{"compound": "CsK3LaBi3S8", "space_group": "#166", "method": "r²SCAN+rVV10", "average volume per atom [A^3/atom]": 28.5}